Simulation summary

formula, case, functional, remark, "I_IR per cell (in-plane, x + y) [km/mol]"
α-cristobalite SiO2(101) with 4.9 single silanols per nm², "band of the bend of OH bonded to Si (mixed with the Si-O stretch of OH bonded to Si; motion of the slab's own bonds; the lower in wavenumber of 2 such; 3 modes per cell) at the reacting site after the step B-O-H* + HfCl4 → B-O-HfCl3* + HCl (earlier: BCl3 binds at O-H and loses Cl as HCl, then H2O replaces the grafted group's Cl with OH, releasing HCl (twice)), 1.6 nm² cell", DFT (PBEsol), "not checked against measurements; the product may have lower forms; rough, from few k-points", 390